Within r2SCAN-D4//rev-vdW-DF2, solid Tm(C2H12B2N)3(thf) (C2H12B2N has SMILES [BH3-][N+]([BH3-])(C)C) (molecular crystal, space group P21/c, 4 formula units per primitive cell) (remark: the same calculation in rev-vdW-DF2 missed its lab check on differences between like compounds) is found to have a molar enthalpy of sublimation at T = 298 K of 128.7 kJ/mol.
Within r2SCAN-D4//rev-vdW-DF2, the sublimation 2 Pr(C2H12B2N)3(s) → Pr2B12C12H72N6(g) (C2H12B2N has SMILES [BH3-][N+]([BH3-])(C)C) (chain structure, space group P21/c, 4 formula units per primitive cell) (remark: the same calculation in rev-vdW-DF2 missed its lab check on differences between like compounds) is found to have a molar enthalpy of sublimation at T = 298 K of 158.5 kJ/mol.
solid C9H27B3N6 (SMILES CN(C)B1N(C)B(N(C)C)N(C)B(N(C)C)N1C) (molecular crystal, space group P-1, 2 formula units per primitive cell) was studied in rev-vdW-DF2 (remark: this method missed its lab check on differences between like compounds; this functional's sublimation energies depend on the pseudopotentials), where its molar enthalpy of sublimation at T = 298 K equals 115.0 kJ/mol.
Within r2SCAN-D4//rev-vdW-DF2, solid Os(C7H10)(C6H6) (C7H10 has SMILES CC1=CCCC=C1) (molecular crystal, space group P212121, 4 formula units per primitive cell, hypothetical packing copied from the Ru analogue) (remark: the same calculation in rev-vdW-DF2 missed its lab check on differences between like compounds) is found to have a molar enthalpy of sublimation at T = 298 K of 87.9 kJ/mol.
solid Pd(C9H5F5NO)2 (C9H5F5NO has SMILES [O-]C(=Cc1ccccn1)C(F)(F)C(F)(F)F) (molecular crystal, space group P21/c, 2 formula units per primitive cell) was studied in PBE0-D4//rev-vdW-DF2 (remark: the same calculation in rev-vdW-DF2 missed its lab check on differences between like compounds), where its molar enthalpy of sublimation at T = 298 K equals 144.2 kJ/mol.